Calculated properties

When Mn2NiP2O8 in P21/c, No. 14 is calculated with r2SCAN meta-GGA, the total magnetic moment per atom is 0.61 Bohr magnetons per atom. When Hg2Mn3O8 in C2/m, No. 12 is calculated with WC, the total magnetic moment per atom is 0.69 Bohr magnetons per atom. When CoCu3 in Cmmm, No. 65 is calculated with PW91, the total magnetic moment per atom is 0.31 Bohr magnetons per atom. When Co2As (dicobalt arsenide) in P4/nmm, No. 129 (on the lattice of Cu2As) is calculated with DFT (PBEsol), the total magnetic moment per atom is 0.39 Bohr magnetons per atom. We ran DFT (PBEsol) on PbSrFeBiO6 in F-43m, No. 216 (remark: not the ground state) and found that its total magnetic moment per atom is 0.29 Bohr magnetons per atom. When Sr3ZrRuO7 in I4mm, No. 107 (at 4 GPa) is calculated with DFT (PBEsol) (remark: doubtful: a missing or small moment may come from starting with too little spin, or none), the total magnetic moment per atom is 0.03 Bohr magnetons per atom. When Pb2SbVO6 in Amm2, No. 38 (+2% uniaxial strain along [010]) is calculated with LAK (remark: doubtful: the cells may be in different spin or electronic states, so their differences needn't come from the stated change), the total magnetic moment per atom is 0.16 Bohr magnetons per atom. When VW3S4Se4 in P3m1, No. 156 (on the lattice of TaW3S4Se4) is calculated with DFT (PBE), the total magnetic moment per atom is 0.06 Bohr magnetons per atom.